MgO(001) (Fm-3m, no. 225), 12.8 Å thick film by HSE06@PBE => valence band maximum below the vacuum level 6.53 eV [experiment: MgO (Fm-3m): ionisation energy = 6.7 eV (MIES)]
MnNiAl(11-20) (P6_3/mmc, no. 194), 6.2 Å thick film by PBE => work function Φ 4.71 eV
Y2Te2S, neutral S on the Te site in a sheet, supercell of 35 atoms by PBE => valence band maximum below the vacuum level 5.78 eV
Fe3Ni4 (R3m, no. 160) by SevenNet-l3i5 (machine-learned potential) => GH 75.69 GPa, polycrystalline Young's modulus (Hill) 186.6 GPa, c11 249.8 GPa, c12 49.18 GPa, c13 39.14 GPa, c33 293.3 GPa
ordered ZnS0.8Se0.2 (R3m, no. 160), substitutional Li impurity at the Zn site (site 2 of 5), 20% Li-doped by rVV10 (remark: doubtful) => total magnetic moment per cell 0.137 μB, largest single-site spin moment (m_max) 0.076 μB
ordered SrHf0.5Ti0.5O3 (I4/m, no. 87) by LDA+U => electron effective mass m* 0.75 mₑ
HfSeTe (P3m1), sheet, 4 layers by PBE+D3(BJ) => average distance from each atom to its closest neighbor 2.734 Å, separation of the outermost nuclei along the surface normal 22.54 Å, average layer-to-layer distance 6.385 Å
ordered Hf0.5Ti0.5O2(100) (C2/m, no. 12), 12.2 Å thick film by r²SCAN+D3(BJ)-ATM => valence band maximum below the vacuum level 5.96 eV
WSSe, neutral vacant Se site in a sheet, supercell of 36 atoms by r²SCAN => separation of the outermost nuclei along the surface normal 3.393 Å, average outward relaxation of the first-neighbor shell around the defect -0.044 Å, maximum host-atom displacement 0.145 Å
Si3GeSn2 (Imm2, no. 44) by GLLB-SC => electron effective mass m* 0.27 mₑ
NaYBi (I4/mmm, no. 139) by SevenNet-0 (machine-learned potential) => c44 3.71 GPa
GeAsSe (Pnna), sheet, 1 layer by PBE+D3(BJ) => electron effective mass m* 0.58 mₑ
Na2BiNbO6 (Fm-3m, no. 225) by PBEsol => electron effective mass m* 0.27 mₑ
AlB2-type HfB2 (P6/mmm), neutral Hf vacancy, under +1.6% of biaxial strain in the (0001) plane, 24-atom cell, Hf-rich by PET-MAD-S 1.6 (machine-learned potential) => formation energy 4.68 eV
orthorhombic Bi2Se3 (Pnma, no. 62) by optB88-vdW => theoretical E_gap 1.06 eV [experiment: Bi2Se3 (tetradymite, R-3m): band gap = 0.27 eV (298 K)]
SnCSi6(11-20) (R3m, no. 160), 3.7 Å thick film by r²SCAN+rVV10 => theoretical E_gap 0.21 eV